DFT results

barium tin oxide Ba3SnO5 (P4/ncc, no. 130) | HSE06 | E_form -2.37 eV/atom
intermetallic SmFe4Al8 (I4/mmm, no. 139) | r2SCAN | E_form -0.37 eV/atom